Calculated properties

HSE gives interstitial H near the interface of SiO2 on the polar faces of 4H-SiC (model 3) (5.0 Å into the 4H-SiC from interface 1, the Si face, (0001), of 4H-SiC against SiO2, bonded to 1 C + 1 Si at charge +1, bonded to 4 Si at charge -1) (remark: one site in one model; a metastable level; its depth differs with its charge; this method missed its lab check) a (0/-1) charge transition level above the VBM of 4H-SiC of 1.16 eV, a (0/-1) level below E$_{C}$ of 4H-SiC of 1.97 eV, a thermodynamic transition level ε(0/-1) relative to the valence band maximum of amorphous SiO$_{2}$ of 3.62 eV and a (0/-1) charge transition level below the CBM of amorphous SiO$_{2}$ of 3.86 eV.